Task: estimate the r2SCAN+rVV10 result for a (001) slab of Bi2O2Te (I4/mmm).
Answer: surface energy 0.65 J/m²

Q: What does r2SCAN+rVV10 give for BaScSi3 (P6/mmm)?
A: The bulk modulus is 59 GPa.